DFT results

1. LaSn₂Sb₂ [Cmcm, No. 63]: r2SCAN+rVV10 electrons per atom (filled shells, Sn 5p) 2.3, electrons per atom (filled shells, Sb 5s) 1.6, band centre from the Fermi level (filled shells, Sb 5s) -9.08 eV, electrons per atom (filled shells, Sb 5p) 3.4, band centre from the Fermi level (filled shells, Sb 5p) -2.42 eV
2. ZrPd₂Cu [Pmmn, No. 59]: r²SCAN electrons per atom (filled shells, Zr 4d) 3.0, band centre from the Fermi level (filled shells, Zr 4d) -2.80 eV, electrons per atom (filled shells, Pd 4d) 9.3, band centre from the Fermi level (filled shells, Pd 4d) -3.48 eV, electrons per atom (filled shells, Cu 3d) 9.7, band centre from the Fermi level (filled shells, Cu 3d) -2.97 eV
3. YbBi₂S₄ [Pnma, No. 62]: r²SCAN electrons per atom (filled shells, Yb 5d) 1.6, electrons per atom (filled shells, Yb 4f) 13.8, band centre from the valence band top (filled shells, Yb 4f) -0.10 eV, electrons per atom (filled shells, Bi 6s) 1.9, band centre from the valence band top (filled shells, Bi 6s) -11.43 eV, electrons per atom (filled shells, Bi 6p) 2.2
4. WAl₅ [R3̄c, No. 167]: r²SCAN electrons per atom (filled shells, W 5d) 5.5, band centre from the Fermi level (filled shells, W 5d) -2.60 eV, electrons per atom (filled shells, Al 3p) 2.1, band centre from the Fermi level (filled shells, Al 3p) -4.75 eV
5. Ho₅Pd₂In₄ [Pbam, No. 55]: r²SCAN electrons per atom (filled shells, In 5p) 2.3, band centre from the Fermi level (filled shells, In 5p) -2.24 eV
6. Rb₂HgTcCl₆ [C2/m, No. 12]: r2SCAN+rVV10 electrons per atom (filled shells, Cl 3p) 5.5, band centre from the valence band top (filled shells, Cl 3p) -2.40 eV
7. CaMnGa₃ [I4̄m2, No. 119]: r²SCAN electrons per atom (filled shells, Mn 3d) 5.5, band centre from the Fermi level (filled shells, Mn 3d) -3.20 eV, electrons per atom (filled shells, Ga 4s) 1.1, band centre from the Fermi level (filled shells, Ga 4s) -6.97 eV, electrons per atom (filled shells, Ga 4p) 2.6, band centre from the Fermi level (filled shells, Ga 4p) -3.03 eV
8. LaPd₂B₂C [I4/mmm, No. 139]: r²SCAN electrons per atom (filled shells, La 5d) 1.8, band centre from the Fermi level (filled shells, La 5d) -3.38 eV, electrons per atom (filled shells, La 4f) 0.2, band centre from the Fermi level (filled shells, La 4f) -2.57 eV, electrons per atom (filled shells, Pd 4d) 9.1, band centre from the Fermi level (filled shells, Pd 4d) -3.99 eV